First-principles data

rhombohedral Ca4S3 (space group R-3m) by N12 -> near-Fermi-level density of states (DOS, window half-width ≈ 0.2 eV) 0.211 states/eV per atom
orthorhombic CuLaSrS3 (space group Cmcm) by r2SCAN -> energy at which optical absorption first reaches 10 per micrometre 3.123 eV, reflectance (589 nm) 22.34 %, 589 nm refractive index 2.792, absorption index k at 589 nm 0.045, 193 nm refractive index 2.254, absorption index k at 193 nm 1.611
triclinic CuRb4Si2O7 (space group P-1), neutral O vacancy (site 4 of 4), 28-site supercell by HSE06 -> computed widest gap in the density of states around EF 1.802 eV, computed E_gap (HOMO-LUMO) 1.802 eV, net spin magnetization integrated over the cell 2 Bohr magnetons, largest on-site spin moment 0.690 Bohr magnetons
CsPdBr3 (space group C2/m), (010) surface, 21.4 Å film by mBEEF (remark: doubtful: it includes the strain energy of another functional's geometry) -> surface energy σ 0.08 J/m^2
LuScS2Br2, Se substituting for Br (next to 2 Lu) in a sheet, 1 in 12 by r2SCAN -> energy of substitution 2.53 eV
V5Sb4 (space group I4/m), (110) surface, 20.7 Å film by PET-OMat-S (machine-learned potential) -> surface energy σ 0.50 J/m^2
orthorhombic ordered GaP0.5As0.5 (space group Pca2_1) by HSE06 -> cell volume per atom 19.9 A^3/atom
hexagonal Al2Cu3Y (space group P6/mmm), neutral antisite Y on the Al sublattice, 54-site supercell by rVV10 -> near-Fermi-level density of states (DOS, window half-width ≈ 0.4 eV) 0.454 states/eV per atom
orthorhombic strontium stannate (space group Imma), Ba atom occupying a Sr lattice site, doped with 25% barium by r2SCAN -> reflectance (589 nm) 11.98 %, 589 nm refractive index 2.058, absorption index k at 589 nm 0.000, 193 nm refractive index 2.380, absorption index k at 193 nm 0.338
orthorhombic Ir5CrMo2 (space group Amm2), neutral Ir vacancy (site 3 of 3), pure-element reservoirs, 32-atom supercell by r2SCAN -> formation enthalpy 3.35 eV
tetragonal ThP2S6 (space group P4_2/m), neutral P vacancy, pure-element reservoirs, 36-atom supercell by r2SCAN -> formation enthalpy 3.27 eV
triclinic Zn3Cd3S5Se (space group P1), neutral antisite Zn on the Cd sublattice (next to 4 S), pure-element reservoirs, 24-atom supercell by r2SCAN -> formation enthalpy -0.40 eV